Ru4CuAl5 (P4/mmm) (+1.5% uniaxial strain along [100]) was studied in PET-OMAD-S (machine-learned potential), where its ΔE vs. the undeformed cell equals 1.640 meV atom⁻¹ and its longitudinal stress in uniaxial tension (+) or compression (−) equals 2.659 GPa.

GeSi5 (P3m1) (-2.4% uniaxial strain along [11-20]) was studied in Tersoff (force field), where its ΔE vs. the undeformed cell equals 5.177 meV atom⁻¹ and its longitudinal stress in uniaxial tension (+) or compression (−) equals -3.327 GPa.

RhNiZnGa (F-43m, cubic) (+1.2% biaxial strain in the (110) plane) was studied in MACE-MPA-0 (machine-learned potential), where its ΔE vs. the undeformed cell equals 2.894 meV atom⁻¹ and its average in-plane normal stress (+ tensile, − compressive) equals 2.848 GPa.

Pb<sub>2</sub>CdSnSe<sub>2</sub>S<sub>2</sub> (Pm, monoclinic) (-1.6% biaxial strain in the (100) plane) was studied in DFT-PBEsol, where its ΔE vs. the undeformed cell equals 3.363 meV atom⁻¹ and its average in-plane normal stress (+ tensile, − compressive) equals -1.309 GPa.

Hg<sub>2</sub>Zn<sub>5</sub>S<sub>7</sub> (I-4m2, tetragonal) (-3% biaxial strain in the (001) plane) was studied in r2SCAN+D4+SOC, where its ΔE vs. the undeformed cell equals 9.568 meV atom⁻¹ and its average in-plane normal stress (+ tensile, − compressive) equals -2.515 GPa.

Within r2SCAN+D4, rhombohedral As<sub>2</sub>Te<sub>3</sub> (+0.75% biaxial strain in the (0001) plane) is found to have a ΔE vs. the undeformed cell of 0.896 meV atom⁻¹ and an average in-plane normal stress (+ tensile, − compressive) of 0.679 GPa.

Within PET-OMAD-S (machine-learned potential), Ca<sub>5</sub>PdAg<sub>4</sub> (P4/mmm, tetragonal) (-0.5% uniaxial strain along [100]) is found to have a ΔE vs. the undeformed cell of 0.076 meV atom⁻¹ and a longitudinal stress in uniaxial tension (+) or compression (−) of -0.212 GPa.

Within DFT-PBEsol, Ga6AlBN4As4 (P1) (+3% biaxial strain in the (001) plane) is found to have a ΔE vs. the undeformed cell of 15.68 meV atom⁻¹ and an average in-plane normal stress (+ tensile, − compressive) of 5.320 GPa.

Eu<sub>2</sub>AgAuAs<sub>2</sub> (P-6m2, hexagonal) (+3% uniaxial strain along [1-100]) was studied in MACE-MPA-0 (machine-learned potential), where its ΔE vs. the undeformed cell equals 4.736 meV atom⁻¹ and its longitudinal stress in uniaxial tension (+) or compression (−) equals 2.041 GPa.

Within DFT-PBEsol, Ga<sub>2</sub>SeTe<sub>2</sub> (Imm2, orthorhombic) (+2.25% uniaxial strain along [100], other dimensions held) is found to have a ΔE vs. the undeformed cell of 2.858 meV atom⁻¹ and a longitudinal stress in uniaxial tension (+) or compression (−) of 1.490 GPa.

Within PET-OMAD-S (machine-learned potential), GaB<sub>4</sub>AsSb<sub>4</sub> (Cm, monoclinic) (-3.6% biaxial strain in the (001) plane, other dimensions held) is found to have a ΔE vs. the undeformed cell of 35.30 meV atom⁻¹ and an average in-plane normal stress (+ tensile, − compressive) of -9.149 GPa.

LaCoO<sub>3</sub> (R-3c, rhombohedral) (-1% biaxial strain in the (0001) plane) was studied in PET-OMat-S (machine-learned potential), where its ΔE vs. the undeformed cell equals 1.601 meV atom⁻¹ and its average in-plane normal stress (+ tensile, − compressive) equals -2.328 GPa.

BaCd<sub>2</sub>P<sub>2</sub> (P-3m1, trigonal) (+3% biaxial strain in the (11-20) plane, other dimensions held) was studied in DFT-PBEsol, where its ΔE vs. the undeformed cell equals 17.56 meV atom⁻¹ and its average in-plane normal stress (+ tensile, − compressive) equals 3.655 GPa.

Bi<sub>2</sub>GeO<sub>5</sub> (Cmc2<sub>1</sub>, orthorhombic) (+3% biaxial strain in the (001) plane) was studied in MACE-MPA-0 (machine-learned potential), where its ΔE vs. the undeformed cell equals 11.98 meV atom⁻¹ and its average in-plane normal stress (+ tensile, − compressive) equals 3.834 GPa.

Within DFT-r2SCAN, c-TiS<sub>2</sub> (-2.4% uniaxial strain along [001], other dimensions held) is found to have a ΔE vs. the undeformed cell of 3.697 meV atom⁻¹ and a longitudinal stress in uniaxial tension (+) or compression (−) of -2.197 GPa.

Within MACE-MPA-0 (machine-learned potential), Sr<sub>4</sub>Li<sub>3</sub>AgTe<sub>4</sub>F<sub>4</sub> (I-42m, tetragonal) (-3% uniaxial strain along [110], other dimensions held) is found to have a ΔE vs. the undeformed cell of 5.815 meV atom⁻¹ and a longitudinal stress in uniaxial tension (+) or compression (−) of -2.795 GPa.

Ge<sub>3</sub>Si (P2<sub>1</sub>/m, monoclinic) (+2% biaxial strain in the (001) plane, other dimensions held) was studied in DFT (LDA), where its ΔE vs. the undeformed cell equals 10.16 meV atom⁻¹ and its average in-plane normal stress (+ tensile, − compressive) equals 3.659 GPa.

Within MACE-MPA-0+D3(BJ) (machine-learned potential), NiAs-type MgTe (P6<sub>3</sub>/mmc, hexagonal) (+1% uniaxial strain along [1-100]) is found to have a ΔE vs. the undeformed cell of 0.518 meV atom⁻¹ and a longitudinal stress in uniaxial tension (+) or compression (−) of 0.655 GPa.

Within DFT-PBEsol, vacancy-ordered double perovskite Cs2PtCl6 (Fm-3m) (+0.8% uniaxial strain along [110]) is found to have a ΔE vs. the undeformed cell of 0.045 meV atom⁻¹ and a longitudinal stress in uniaxial tension (+) or compression (−) of 0.134 GPa.

Within SevenNet-l3i5 (machine-learned potential), Cd4OS3 (Pmn21) (+3% uniaxial strain along [100], other dimensions held) is found to have a ΔE vs. the undeformed cell of 5.463 meV atom⁻¹ and a longitudinal stress in uniaxial tension (+) or compression (−) of 2.447 GPa.

TiIr (P4/mmm, tetragonal) (-1.6% uniaxial strain along [001]) was studied in DFT-HSE06 (remark: doubtful), where its ΔE vs. the undeformed cell equals 2.946 meV atom⁻¹.

Hf<sub>2</sub>GeSiO<sub>8</sub> (I-4, tetragonal) (+1.5% biaxial strain in the (001) plane, other dimensions held) was studied in SevenNet-0 (machine-learned potential), where its ΔE vs. the undeformed cell equals 8.044 meV atom⁻¹ and its average in-plane normal stress (+ tensile, − compressive) equals 8.159 GPa.

Within SevenNet-0 (machine-learned potential), LuGaB<sub>2</sub>O<sub>6</sub> (R-3, rhombohedral) (-3% biaxial strain in the (0001) plane) is found to have a ΔE vs. the undeformed cell of 20.53 meV atom⁻¹ and an average in-plane normal stress (+ tensile, − compressive) of -11.19 GPa.

Tl-2212 (Ba<sub>2</sub>CaCu<sub>2</sub>Tl<sub>2</sub>O<sub>8</sub>) (+2.4% uniaxial strain along [100], other dimensions held) was studied in PET-MAD-S 1.6 (machine-learned potential), where its ΔE vs. the undeformed cell equals 4.252 meV atom⁻¹ and its longitudinal stress in uniaxial tension (+) or compression (−) equals 3.700 GPa.

Within DFT-PBEsol, 4BS (Pb<sub>5</sub>SO<sub>8</sub>) (-1% biaxial strain in the (001) plane) is found to have a ΔE vs. the undeformed cell of 0.658 meV atom⁻¹ and an average in-plane normal stress (+ tensile, − compressive) of -0.614 GPa.

NiCuAl<sub>2</sub> (Imm2, orthorhombic) (+2% biaxial strain in the (001) plane) was studied in EAM (force field) (remark: doubtful: it relaxed to a cell whose proportions differ from the given one's by over 8%), where its ΔE vs. the undeformed cell equals 3.394 meV atom⁻¹ and its average in-plane normal stress (+ tensile, − compressive) equals 1.883 GPa.

Within MACE-MPA-0 (machine-learned potential), MgCu<sub>5</sub>S<sub>5</sub>Se (P3m1, trigonal) (-1.5% biaxial strain in the (0001) plane) is found to have a ΔE vs. the undeformed cell of 3.075 meV atom⁻¹ and an average in-plane normal stress (+ tensile, − compressive) of -1.687 GPa.

Within GAM, InGaAl3Sb5 (Cm) (+1.6% biaxial strain in the (001) plane, other dimensions held) is found to have a ΔE vs. the undeformed cell of 4.370 meV atom⁻¹ and an average in-plane normal stress (+ tensile, − compressive) of 1.410 GPa.

kesterite Cu<sub>2</sub>ZnSnSe<sub>4</sub> (-2% uniaxial strain along [100]) was studied in PET-OMat-S (machine-learned potential), where its ΔE vs. the undeformed cell equals 1.159 meV atom⁻¹ and its longitudinal stress in uniaxial tension (+) or compression (−) equals -0.752 GPa.

Hg3ZnS2Te2 (P3m1) (+2.4% biaxial strain in the (0001) plane) was studied in OFR2, where its ΔE vs. the undeformed cell equals 7.933 meV atom⁻¹ and its average in-plane normal stress (+ tensile, − compressive) equals 1.884 GPa.

Within DFT-PBEsol, WTi<sub>3</sub>O<sub>8</sub> (Immm, orthorhombic) (-1.2% biaxial strain in the (001) plane) (remark: doubtful) is found to have a ΔE vs. the undeformed cell of 6.249 meV atom⁻¹ and an average in-plane normal stress (+ tensile, − compressive) of -7.414 GPa.

Within MACE-MPA-0 (machine-learned potential), In<sub>6</sub>NSb<sub>2</sub>PAs<sub>2</sub> (Cm, monoclinic) (+1.2% biaxial strain in the (001) plane) is found to have a ΔE vs. the undeformed cell of 1.853 meV atom⁻¹ and an average in-plane normal stress (+ tensile, − compressive) of 0.872 GPa.